Calculated properties

When Cd3S2Se2Zn (R3m) is calculated with PET-MAD-S 1.6 (machine-learned potential), the volume is 20 Å³/atom.

When Cu3Ge (Pm-3m) is calculated with SevenNet-0 (machine-learned potential), the volume is 13 Å³/atom.